First-principles data

## Nd3Gd(BO3)4 (space group P1)
DFT-r2SCAN results
energy of formation: -3.29 eV/atom

## SrGe2S2 (space group P-3m1)
DFT-r2SCAN results
density: 3.70 g/cm³
energy above competing phases: 67 meV/atom
states at Fermi level: 0.03 per eV per atom

## BiB3SeS5 (space group P21/c)
r2SCAN+rVV10 results
density: 3.54 g/cm³
cohesive energy: 4.37 eV/atom

## WNiIr2 (space group Cmcm)
DFT-PBEsol results
bulk modulus: 343 GPa

## Pt3CuAl8 (space group Pm-3m)
DFT-r2SCAN results
least plasma energy over polarisations: 7.17 eV
share of sunlight that a flat surface absorbs: 20 %
plasmonic quality −ε1/ε2 at 532 nm: 2.51
reflectance at 532 nm: 79 %
transmittance of daylight through a film 10 nm thick: 57 %
contrast of the reflectance between polarisations at 532 nm: 0 points

## KLuO2 (space group R-3m), gap: HSE06, wavelength: 589, thickness: 500
an independent-particle absorption spectrum (r2SCAN, shifted to HSE06's gap) results
calculated height of the onset of absorption above the band gap: 0.04 eV
refractive index at 589 nm: 1.86
birefringence at 589 nm: 0.069

## TaNbCl8 (space group C2)
r2SCAN+rVV10 with independent particles and HSE06's gap, at long wavelengths results
long-wave birefringence by independent particles: 0.343
long-wave refractive index by independent particles: 2.19

## beta-aluminium titanate (space group Cmcm)
r2SCAN+rVV10 results
energy of formation: -3.34 eV/atom
observed: formation enthalpy -3.3776 eV/atom (rhomb, 298 K)

## L12 ZrPt3 (space group Pm-3m)
phonons alone in r2SCAN, at 300 K results
mean free path of electrons at 300 K in r2SCAN: 92.4 nm

## rhombohedral antimony triiodide
r2SCAN+D4 results
frequency of ¹²¹Sb's highest NQR line: 0.2 MHz

## KGeAs (space group R3m)
DFT-HSE06 results
calculated band gap: 0.97 eV

## Li3H2F (space group Cmcm)
a symmetry test for piezoelectricity results
size of the longitudinal piezoelectric coefficient d along c: 0.0 pC/N
largest coupling of a longitudinal thickness vibration: 0.0 %
largest longitudinal piezoelectric strain coefficient: 0.0 pC/N
largest longitudinal piezoelectric stress coefficient: 0.00 C/m²
largest transverse coefficient e31,f of a clamped film: 0.00 C/m²
largest longitudinal piezoelectric voltage coefficient: 0 mV m/N

## Hf2TiSb (space group I-4), wavelength: 633, thickness: 10
r2SCAN, from the optical spectrum results
plasma energy of the free electrons: 1.32 eV

## Cs2TlIrBr6 (space group Fm-3m)
DFT-r2SCAN results
energy above competing phases: 7 meV/atom

## BaSn4 (space group P6/mmm)
r2SCAN, for the best-conducting or the mean polarisation results
energy of the lowest plasmon for the best-conducting or the mean polarisation: 11.74 eV

## TlCa2SbTe4 (space group P21/m)
r2SCAN+rVV10 results
density: 5.81 g/cm³
energy above competing phases: 37 meV/atom
cohesive energy: 3.50 eV/atom

## Zn2P2Se6 (space group R-3)
HSE06+D3 results
volume: 21.6 Å³/atom

## Na2Nb2O5F2 (space group I41md)
DFT-HSE06 results
calculated least direct gap: 4.90 eV

## Li2TeCl6 (space group P-31m)
the Bethe-Salpeter equation (on r2SCAN's bands) results
total oscillator strength of the first bright exciton: 0.36 per nm³
height of the lowest singlet exciton above the lowest triplet: 1102.9 meV
best-polarised oscillator strength of the first bright exciton: 1.1 per nm³
binding energy of the lowest singlet exciton by the Bethe-Salpeter equation: 0.846 eV
height of the first bright exciton above the lowest singlet: 0.000 meV

## TmPtOS2Cl (space group P-3m1)
Boltzmann equation in r2SCAN+rVV10 results
mean lattice thermal conductivity at 300 K by the Boltzmann equation in r2SCAN: 41.78 W/(m K)
share of the lattice thermal conductivity that is tunnelling between modes at 300 K by the Boltzmann equation in r2SCAN: 0.0 %
mean width of the phonons, as a share of their frequency, in r2SCAN with dispersion forces at 300 K: 0.5 %

## CsHBr2 (space group I4/mcm)
G0W0 with spin-orbit coupling results
calculated band gap: 7.19 eV

## vacancy-ordered double perovskite Rb2TeCl6 (space group Fm-3m)
r2SCAN+rVV10 results
density: 3.25 g/cm³
energy above competing phases: -87 meV/atom
cohesive energy: 2.90 eV/atom
observed: density 3.16 g/cm³

## magnesium nitride (space group R-3c)
DFT-r2SCAN results
bulk modulus: 122 GPa

## ScBr3Cl2 (space group C2/m)
r2SCAN+rVV10 results
energy of formation: -1.51 eV/atom

## RaSn2P2 (space group Pnma)
DFT-r2SCAN results
net moment: 0.00 μB/atom

## CsAuIBr2 (space group I4/mmm)
DFT-HSE06 results
calculated least direct gap: 0.97 eV
calculated band gap with spin-orbit coupling: 0.93 eV

## Nb2CS MAX phase (space group P63/mmc)
DFT-r2SCAN results
root-mean-square Fermi velocity: 5.36 10⁵ m/s
ratio of the middle to the lowest plasma frequency: 1.9

## Zr3Pd (space group P4/mmm)
DFT-PBE results
density: 7.58 g/cm³
energy above competing phases: 5 meV/atom
cohesive energy: 5.94 eV/atom
states at Fermi level: 0.83 per eV per atom

## SrCaAs2O7 (space group C2)
DFT-HSE06 results
calculated band gap: 5.60 eV

## Li2MgSi (space group P63/mmc)
DFT-r2SCAN results
volume: 18.1 Å³/atom

## ZnPd(CN)4 (space group P42/mcm)
DFT-r2SCAN results
net moment: 0.00 μB/atom

## mercury gallium telluride (space group Cmc21)
DFT-r2SCAN results
net moment: 0.00 μB/atom